Calculated properties

Cu2PdF6 (space group C2/c, #15) / DFT-r2SCAN / m* of holes at 5° from the c-axis: 10 mₑ
Y2NiRh3Ga4 (space group P-4m2, #115) / DFT-r2SCAN / cell volume per atom: 17.3 Å3/atom
1T-LiVS2 / DFT-r2SCAN / N(EF): 0.11 per eV per atom
Zr2Ni2InBi (space group I-42d, #122) / DFT-r2SCAN / elastic stiffness C11: 235 GPa / elastic stiffness C12: 66.0 GPa / elastic stiffness C13: 65.3 GPa / elastic stiffness C33: 228 GPa / elastic stiffness C44: 63.0 GPa / elastic stiffness C66: 63.3 GPa
CsNaPuCl6 (space group P-31c, #163) / r²SCAN+rVV10 / magnetic moment: 0.44 μB/atom
CaThV2O8 (space group I-4m2, #119) / DFT-r2SCAN / magnitude of CQ(Th): 225 MHz / Th NQR frequency ν_NQR (highest line): 67.4 MHz
MnCoB2 (space group Amm2) / DFT-r2SCAN / resistivity × MFP, worst axis: 13.7 ×10⁻¹⁶ Ω m² / degree of transport spin polarisation: 40 %
TaCl2F2 (space group Immm, #71) / DFT-HSE06 / theoretical band gap: 3.09 eV